Calculated properties

[DFT-PBE] tetragonal Co6 Ta1 W1 in P4/mmm, #123: volume per atom = 11.8 Å³ per atom